compound; system; method; remark; Bader charge of the reacting Sr atom at the transition state [e]; Bader charge of the reacting O atom at the transition state [e]; Bader charge of the reacting S atom at the transition state [e]; Bader charge of the reacting F atom at the transition state [e]
(001)-oriented tetragonal SrTiO3 with a clean SrO-terminated surface; etch step SF4(g) → F (on 2 Sr) + F (on 3 Sr and 1 Ti) + SF2 (on 2 O and 2 Sr) (SF4 breaking its S-F bond), cell area 1.21 nm²; r²SCAN+rVV10; the saddle covers only a later part of the step; 1.66; -1.37; 2.24; -0.71